Task: estimate the DFT-PBEsol result for ordered Cd0.75Hg0.25F2 (Pm).
Answer: G_Hill 22.28 GPa, Young's modulus (Voigt–Reuss–Hill average) 60.62 GPa, highest zone-center phonon frequency of the computed cell 389.8 cm^-1, ΔH_mix relative to HgF2 (Pnma) and CdF2 (Pnma) 1.210 meV atom⁻¹, Poisson's ratio (Hill) 0.361 and longitudinal sound velocity v_l (polycrystalline) 3.626 km s⁻¹

Task: estimate the MACE-MPA-0 (machine-learned potential) result for CuAlSnS4 (I-4) (remark: without LO-TO splitting).
Answer: highest Γ-point phonon frequency 393 cm^-1

Task: estimate the r2SCAN+SOC result for Ag2Cu3Al2 (C2/m).
Answer: formation energy -0.10 eV per atom

Q: What does DFT-r2SCAN give for Y2Mn2Ga (Cmmm) (remark: without LO-TO splitting)?
A: The highest Γ-point phonon frequency is 339 cm^-1.

Task: estimate the DFT-r2SCAN result for Hg2Mn3S2Te3 (R3m) (remark: not the ground state).
Answer: cell volume per atom 29.3 Å3/atom

Q: What does rVV10 give for SnSeTe (P-3m1) (remark: without LO-TO splitting)?
A: The highest Γ-point phonon frequency is 155 cm^-1.

Task: estimate the optB88-vdW result for LaRuC2 (Cmcm).
Answer: calculated E_g 0.00 eV

Q: What does LC-ωPBE give for B2NP (P3m1) (+3% biaxial strain in the (11-20) plane)?
A: The calculated min. direct gap is 6.401 eV.

Task: estimate the MACE-MPA-0 (machine-learned potential) result for InAl4N3As2 (R3m).
Answer: lowest Γ-point phonon frequency excluding acoustic modes (imaginary reported as negative) 45.47 cm^-1

Task: estimate the PET-OMat-S (machine-learned potential) result for TiFeNiAl (F-43m).
Answer: formation energy -0.52 eV per atom

Q: What does DFT-r2SCAN give for CaZnP (C2/m) (+3% strain along [010], no Poisson relaxation)?
A: The strain energy is 6.156 meV atom⁻¹ and the σ_uniaxial (tensile > 0) is 2.986 GPa.

Q: What does DFT-HSE06 give for ZnIn2SnN4 (I-4)?
A: The calculated min. direct gap is 0.804 eV and the m_h* (harmonic average over directions) is 0.198 m₀.